Calculated properties

gaseous RhCp(N2), name: (cyclopentadienyl)(dinitrogen)rhodium
functional: ωB97M-V//ωB97X-D3(BJ)
remark: a ground state's spin is unsure
change in the cation's energy on relaxing from the neutral's geometry: -0.30 eV
change in the anion's energy on relaxing from the neutral's geometry: -0.20 eV

gas-phase reaction Ir(cod)Cp → Ir(cyclo[CH2CH2CHCHCH2CHCHCH])Cp + H, cod: 1,5-cyclooctadiene
functional: r2SCAN+rVV10//PBE0-D3(BJ)
remark: not checked against measurements
reaction enthalpy at 298 K: 359.5 kJ/mol

gas-phase dissociative ionization e⁻ + InMeBr2 → InBr2⁺ + CH3 + 2 e⁻
functional: B2GP-PLYP-D3(BJ)//ωB97X-D3(BJ)
remark: not checked against measurements
thermochemical threshold energy at 0 K: 10.33 eV

amorphous HfO₂ surface with 6.7 OH groups per nm² on which MoF₆ has dissociated into adsorbed MoF₅ and F (one O atom moves from the surface to Mo as the product relaxes), reaction MoOF5* + H2 → MoHOF4* + HF, 1.19 nm² periodic slab, gas held at 10 Pa
functional: transition-state theory on rev-vdW-DF2//r2SCAN+rVV10
remark: not checked against measurements; a higher saddle may lie on the way; an unconfirmed saddle; one patch of a glass that a learned potential made; the precursor's own reaction is doubtful; with estimated vibrations
log10 of the net rate per site in s⁻¹, ignoring competing reactions (150 °C): -13.1
log10 of the net rate per site in s⁻¹, ignoring competing reactions (250 °C): -9.8
log10 of the net rate per site in s⁻¹, ignoring competing reactions (350 °C): -7.6
log10 of the net rate per site in s⁻¹, ignoring competing reactions (450 °C): -6.0